Simulation summary

| Crystal | Symmetry | System | Method | Remark | Result |
|---|---|---|---|---|---|
| Ca-Zn-Ga-Al compound CaZnGa₂Al | F222, orthorhombic | - | DFT (r2SCAN) | - | near-Fermi-level density of states (DOS, window half-width ≈ 0.4 eV) 0.199 states/eV per atom; maximum zone-centre vibrational frequency of the computational cell 291.7 cm^-1 |
| Al5Sb3O3 | Pmm2 | - | DFT (PBEsol) | - | near-Fermi-level density of states (DOS, window half-width ≈ 0.4 eV) 0.131 states/eV per atom; isotropic shear modulus μ (Hill approximation) 21.05 GPa; Young's modulus E in the Hill approximation 56.53 GPa; polycrystalline Poisson's ratio ν (Hill average) 0.343; longitudinal sound velocity vl (polycrystalline) 4.886 km s⁻¹; aggregate shear-wave velocity VS 2.391 km s⁻¹ |
| yttrium gold telluride Y₂Au₂Te | Amm2, orthorhombic | - | hybrid DFT (HSE06) | - | near-Fermi-level density of states (DOS, window half-width ≈ 0.4 eV) 0.623 states/eV per atom |
| Ti2WPd | Immm | - | hybrid DFT (HSE06) | - | near-Fermi-level density of states (DOS, window half-width ≈ 0.4 eV) 0.353 states/eV per atom |
| CdSe | Fm-3m | - | DFT (r2SCAN) | doubtful | near-Fermi-level density of states (DOS, window half-width ≈ 0.4 eV) 0.244 states/eV per atom |
| Pt-Ni-Zn-Hg compound Pt₈Ni₂ZnHg | I4/mmm, tetragonal | - | DFT (r2SCAN) | - | near-Fermi-level density of states (DOS, window half-width ≈ 0.4 eV) 0.672 states/eV per atom; spin polarization P close to the Fermi level -23.89 %; maximum zone-centre vibrational frequency of the computational cell 242.4 cm^-1; largest local magnetic moment (spin contribution) 1.077 μB; enthalpy of mixing ΔH_mix from the P4/mmm end members Pt₄NiZn and Pt₄NiHg 14.28 meV per atom |
| Al-Au compound AlAu | P6̄m2, hexagonal | 3/3 superlattice | SCAN+rVV10 | - | near-Fermi-level density of states (DOS, window half-width ≈ 0.4 eV) 0.321 states/eV per atom |
| scandium cobalt iridium boride ScCoIr₂B₂ | Cccm, orthorhombic | biaxially strained by -1% in the (010) plane | hybrid DFT (HSE06) | doubtful: the differences between the cells may be largely numerical noise or rounding | near-Fermi-level density of states (DOS, window half-width ≈ 0.4 eV) 0.251 states/eV per atom |
| Hf-Zr-Zn-Ga compound HfZrZnGa | F222, orthorhombic | - | WC | - | near-Fermi-level density of states (DOS, window half-width ≈ 0.4 eV) 0.671 states/eV per atom |
| Rh-Cu-Sn compound Rh₂CuSn | I4/mmm, tetragonal | - | r2SCAN+SOC | - | near-Fermi-level density of states (DOS, window half-width ≈ 0.4 eV) 0.447 states/eV per atom |
| Ti4V2CN5 | P3m1 | - | SCAN | - | near-Fermi-level density of states (DOS, window half-width ≈ 0.4 eV) 0.420 states/eV per atom |
| ZrIBr₂ | Ama2, orthorhombic | - | rVV10 | - | near-Fermi-level density of states (DOS, window half-width ≈ 0.4 eV) 0.652 states/eV per atom; isotropic shear modulus μ (Hill approximation) 10.51 GPa; Young's modulus E in the Hill approximation 26.32 GPa; polycrystalline Poisson's ratio ν (Hill average) 0.253 |